When Zn substituting for Ga in CuPt-ordered Ga0.5Al0.5As [R3m, no. 160] (1 in every 7 substituted) is calculated with DFT-LDA (remark: doubtful: it includes the strain energy of another functional's geometry), the substitutional energy is 0.9 eV.
When SiGeN2O [P21, no. 4] is calculated with DFT (PBE), the B_0 is 98 GPa.
We ran r2SCAN meta-GGA on the (010) face of Ge3SSeTe [Cm, no. 8] (4.0 Å slab) and found that its ionization potential (IP) is 5.2 eV.
We ran optB86b-vdW on CsCl-type InPd and found that its average DOS within approximately ±0.2 eV of the Fermi level is 0.358 states/eV per atom and its mean Fermi velocity ⟨v_F⟩ is 10.20 10⁵ m/s.
When the (11-20) face of CuPt-ordered In0.5Ga0.5P [R3m, no. 160] (8.0 Å slab) is calculated with DFT (PBEsol), the calculated band-gap energy is 1.3 eV. When bulk In0.5Ga0.5P (CuPt-ordered, R3m) is measured, the band gap is 1.85 eV (298 K, ordered alloy, smallest gap observed).
When AgSb [P4/mmm, no. 123] is calculated with DFT-LDA (remark: doubtful: the cell and its end members may not have kept one structure), the mixing energy relative to Ag and Sb in the Fm-3m structure is 44.62 meV per atom.
We ran DFT-LDA on a neutral Hg monovacancy in HgPt2Se3 [P-3m1, no. 164] (36-atom supercell) and found that its mean outward relaxation of the nearest neighbours around the defect is 0.025 Å and its displacement d_max of the most displaced host atom is 0.047 Å.
We ran r2SCAN meta-GGA on a (100)-cut slab of NbSiAs (about 10 Å thick, with tin in place of the outermost arsenic) and found that its calculated band-gap energy is 0.0 eV.
We ran DFT-LDA on ordered Sn0.5Si0.5O2 [I-4, no. 82] and found that its formation energy is -2.2 eV atom⁻¹.
We ran DFT (PBE) on Si substituting for Ge in BaHgGeSe4 [Ama2] (1 in 4) and found that its lattice parameter a is 11.52 Å, its cell length b is 11.23 Å, its lattice parameter c is 6.786 Å, its avg. dopant–NN distance (4 neighbors) is 2.310 Å and its volume change per atom is -0.581 %.
When SnGeS2Se2 [Pm] is calculated with PET-OMat-S+D3(BJ) (machine-learned potential), the volume is 23 Å³ per atom.
We ran DFT (PBEsol) on the (100) surface of SnSi2 [I4/mmm] (5.0 Å film) (remark: doubtful) and found that its average DOS within approximately ±0.2 eV of the Fermi level is 0.345 states/eV per atom.